| Compound | Symmetry | Method | Result |
|---|---|---|---|
| C14H14Cl2CuN2O | P2_1 | r2SCAN+rVV10 | electron density of states mass 12 m_e; effective density of conduction states at 300 K 9.8e+20 per cm³; distance to the next conduction band of its spin 1.03 eV; hole density of states mass 15 m_e; effective density of valence states at 300 K 1.4e+21 per cm³; distance to the next valence band of its spin 0.10 eV |
| BaSeF | C2/m | r2SCAN+rVV10 | electron density of states mass 3.5 m_e; effective density of conduction states at 300 K 1.6e+20 per cm³; distance to the next conduction band 1.98 eV; hole mass 2.6 m_e; hole density of states mass 6.7 m_e; effective density of valence states at 300 K 4.4e+20 per cm³ |